| Compound | Symmetry | Case | Functional | Remark | Result |
|---|---|---|---|---|---|
| Pd segregant at the O-terminated Mo(110)/SiO₂(0001) coincidence interface (SiO₂ as α-quartz) | - | 1.19 nm² of interface per solute atom, surface cell ratio 17:6, relative rotation 4.7°, residual SiO₂ strain -0.9% / -4.3% | r2SCAN | this method missed its lab check; an idealized interface, with no sites tried inside the SiO2; the partner has distorted; the conductor would break within itself first; the fracture surfaces are metastable; the bare oxygen-rich face may have a lower form | Rice-Wang change in the work of separation per solute atom (negative if embrittling) (solute on the Mo fracture surface) -1.05 eV; change in the work of separation per area (solute on the Mo fracture surface) -0.14 J/m² |
| the reaction Rh(CH2CHCH2)(CO)2* → Rh(CH2CHCH2)(CO)* + CO* on Rh(111) precovered with 9.9 H per nm² | - | 1.01 nm² cell | harmonic transition-state theory on r²SCAN+rVV10//rev-vdW-DF2 | the same calculation in rev-vdW-DF2 missed its lab check on clean surfaces' barriers; the slab's lower magnetic state isn't used; may be too fast, as any rise to the separated fragments isn't counted | log10 of the forward rate constant in s⁻¹ (200 °C) 10.8; log10 of the forward rate constant in s⁻¹ (300 °C) 11.1; log10 of the forward rate constant in s⁻¹ (400 °C) 11.3; log10 of the reaction probability per collision from the gas (300 °C, if the layer doesn't block it) 0.0 |
| CH₂CCC on Ni/Si-terminated NiSi(111) with 13.0 preadsorbed Si atoms per nm² | - | in-plane cell area 1.16 nm² | RPBE//rev-vdW-DF2 | the same calculation in rev-vdW-DF2 missed its lab check on clean surfaces; the surface itself rearranges; the clean surface was searched harder than the layer | change in adsorption energy from the clean surface (positive if weaker) 1.06 eV |
| hydroxylated (1̄11) surface of monoclinic HfO₂, bearing 2.3 terminal and 2.3 bridging OH groups per square nanometre | - | reaction O-H* + NiCp2 → O-Ni(C5H5)* + CpH (first ligand exchange), A = 1.31 nm² per surface cell | RPBE//r²SCAN+rVV10 | not checked against measurements; a structure isn't fully relaxed | reaction energy (from the separated reactants to the separated products) 0.76 eV; desorption energy of the gaseous product -0.20 eV |
| rutile GeO2 | P42/mnm | Os on Ge's site, charge +1, spin 3/2, about D2h symmetry, nucleus: Os with 6 O at 1.93 to 1.94 Å, part of the defect and with the most spin | DD-PBE0 on HSE06 geometries | transition-metal guests' couplings missed their lab check; the ground state is unsure; much of the isotropic part may be the PAW potential's error; the PAW potential made test molecules' isotropic parts too large; the orbital term is left out, and may be large; the isotropic part lacks core polarization | isotropic ¹⁸⁹Os hyperfine coupling a -322 MHz |
| Mo | Im-3m | W-F pair (W on Mo's site and F off-centre on a vacant Mo site), 108-site supercell, 4.29 Å apart, on lattice sites 5.23 Å apart, sharing 1 host neighbour, F beside 5 Mo | PBEsol on rescaled r²SCAN geometries | the same calculation in r2SCAN missed its lab check on indium's pairs in Cu and Ag; may include binding to the vacancy beside F | binding energy (positive if they attract) 0.003 eV |
| AgCl (100) | - | reaction Ag(DME)* + Cl* → Ag vacancy + AgCl(DME)(g) (DME = 1,2-dimethoxyethane) at a top Ag atom (originally bonded to 4 Cl), surface area of 1.81 nm² per cell | rev-vdW-DF2//r²SCAN+rVV10 | not checked against measurements; the whole slab distorted, so it may not be the real surface | desorption energy of the etch product 1.98 eV |
| germanium-I | - | substitutional nitrogen adjacent to an oxygen interstitial defect, spin-polarized, total moment 1 μB at charge state 0 and 0 μB at charge state -1 | r2SCAN | such energies were too low in their lab check | vertical photoionization energy (hole release from charge 0) 0.42 eV |
| zirconium disilicide | Cmcm | unsupported 0.84-nm-thick nanosheet with (110) faces, made, 14 atomic planes, both surfaces truncated at the Si plane 0.37 Å above the next Si plane, current in the [001] direction at 300 K, site-projected within atomic spheres | r2SCAN | - | share of the ballistic conductance (layer 1 from the top, Si) 7.9 %; share of the ballistic conductance (layer 2 from the top, Si) 5.7 %; share of the ballistic conductance (layer 3 from the top, Si) 8.0 %; share of the ballistic conductance (layer 4 from the top, Zr) 11.2 %; share of the ballistic conductance (layer 5 from the top, Zr) 11.4 %; share of the ballistic conductance (layer 6 from the top, Si) 4.0 % |
| Al1 C1 Ti2 | P6₃/mmc | F at a vacancy trap on the Al sublattice, fluorine with 3 Ti in its first coordination shell | PBEsol on rescaled r²SCAN geometries | not checked against measurements | binding energy of interstitial F to the vacancy (positive if they attract, without zero-point energy) 1.68 eV; binding energy of interstitial F to the vacancy (positive if they attract, with zero-point energy from r2SCAN) 1.66 eV |
| amorphous oxide with a metal composition of In:Ga:Zn = 3:2:1 | - | Zn atom (bonded to 5 O; 2.64 Å from the defect) at an O vacancy holding one H (charge -1; as H on metal; the missing O was bonded to 1 In, 2 Ga and 1 Zn; nearest metals Ga at 1.8 Å, In at 1.9 Å, Ga at 2.3 Å, Zn at 2.3 Å and Ga at 3.5 Å) | LAK on r²SCAN geometries | such values missed their lab check; a learned potential made the glass; metals trap two of the electrons, and in HSE06 such forms are almost never as stable as charge +1 | quadrupole coupling C_Q of ⁶⁷Zn 13.5 MHz |
| rhombohedral yttrium oxyfluoride | R3̄m | substitutional bromine on the oxygen site | HSE06 | - | distance from the Br atom to its nearest neighbour, Y (charge 0) 2.64 Å; displacement of the Br atom from the lattice site (charge 0) 0.44 Å; distance from the Br atom to its nearest neighbour, Y (charge -1) 2.64 Å; displacement of the Br atom from the lattice site (charge -1) 0.45 Å |
| H-covered GaN(0001)-2×2 with N adatoms | - | reaction AlCl3(g) + H* → AlCl2* + HCl(g) (exchange with a surface group; the molecule's Cl atom bonds to the surface group's H atom, and the rest of the molecule stays on the surface) at a surface N adatom, 1.05 nm² cell | r²SCAN+rVV10 | not checked against measurements; a lower path may exist; no saddle was found | activation barrier (from the adsorbed state) 3.80 eV |
| NiSi2 | Fm-3m | Sc on Si's site | PBEsol on r²SCAN geometries | not checked against measurements | solution energy (against bulk Sc and bulk Si) -0.45 eV |
| reaction AlH3(N(CH3)3)* → AlH2(N(CH3)3)* + H* on Al-terminated Al3Ti(110) precovered with 6.4 I per nm² | - | in-plane cell area 1.4 nm² | harmonic transition-state theory on rev-vdW-DF2 | this method missed its lab check on clean surfaces' barriers; an adsorbed state may be short-lived; the layer has a lower arrangement that the search missed; may be too fast, as any rise to the separated fragments isn't counted | log10 of the forward rate constant in s⁻¹ (200 °C) 11.4; log10 of the forward rate constant in s⁻¹ (300 °C) 11.7; log10 of the forward rate constant in s⁻¹ (400 °C) 12.0 |
| ZrSiO4 | I41/amd | vacancy of Zr next to interstitial H, charge -1, atom: O with 1 H at 0.98 Å, 1 Si at 1.64 Å and 1 Zr at 2.31 Å, 1.0 Å from the defect | r²SCAN ΔSCF | such values missed their lab check | core-level O 1s binding-energy shift (relative to the perfect crystal) 1.34 eV; initial-state part of the O 1s shift (relative to the perfect crystal) 0.63 eV; final-state (screening) part of the O 1s shift (relative to the perfect crystal) 0.71 eV |